First-principles data

MACE-MPA-0 (machine-learned potential) predicts that MnNi6Pd (P4/mmm, no. 123) has a lowest optical phonon at the zone centre (negative if imaginary) of 129.2 cm⁻¹.
MACE-MPA-0 (machine-learned potential) gives GeMg2O6Ti (R3, no. 146) a lowest optical phonon at the zone centre (negative if imaginary) of 178.8 cm⁻¹.